{"formula": "cubic perovskite lead metastannate", "xc": "r2SCAN+rVV10", "remark": "doubtful", "orientationally averaged effective hole mass (harmonic average) [m0]": 1.415}
{"formula": "titanium orthosilicate (TiSiO4)", "sg": "P2, no. 3", "case": "(100) biaxial strain, ε_∥ = +3%, ε_⊥ = 0", "xc": "DFT-PBEsol", "remark": "doubtful", "orientationally averaged effective hole mass (harmonic average) [m0]": 2.140}